Calculated properties

When the (100) surface of RuRh2Pt (space group I-4m2, tetragonal) (film 5.7 angstroms in thickness) is calculated with TM (remark: doubtful: it includes the strain energy of another functional's geometry), the surface energy is 3.0 J/m2.